Computed values

## Ga3AlN2P2 (Cm)
GGA-PBEsol results
average distance between P and its 4 nearest neighbours: 2.288 angstrom